According to HSE06, a vacancy of O next to interstitial H in monoclinic ZrO2 [P21/c] (charge -2, spin 1/2, on the O site with 4 Zr at a mean 2.21 Å, about C1 symmetry, nucleus: Zr with 1 H at 1.98 Å and 6 O at 2.12 to 2.31 Å, 3.28 Å from the atom with the most spin) (remark: hardly checked against measurements for such a metal; much of the isotropic part may be the PAW potential's error; the isotropic part is numerically unsure by about 3 MHz; the orbital term is left out, and may be large; the isotropic part lacks core polarization) has a principal ⁹¹Zr hyperfine value (smallest in size) of -2.87 MHz, a principal ⁹¹Zr hyperfine value (middle in size) of 8.80 MHz and a principal ⁹¹Zr hyperfine value (largest in size) of 18.7 MHz.
According to HSE06, copper incorporated on the hafnium sublattice (CuHf) in ordered Hf0.5Zr0.5O2 [Pc, monoclinic] (polar orthorhombic phase, Hf and Zr in alternate (001) planes, charge 0, spin 3/2, about C1 symmetry, nucleus: Zr with 7 O at 2.03 to 2.29 Å, 3.62 Å from the atom with the most spin) (remark: hardly checked against measurements for such a metal; a lower, rearranged state exists; the isotropic part is numerically unsure by about 3 MHz; the isotropic part lacks core polarization) has a principal ⁹¹Zr hyperfine value (smallest in size) of -2.31 MHz, a principal ⁹¹Zr hyperfine value (middle in size) of -2.63 MHz and a principal ⁹¹Zr hyperfine value (largest in size) of -4.98 MHz.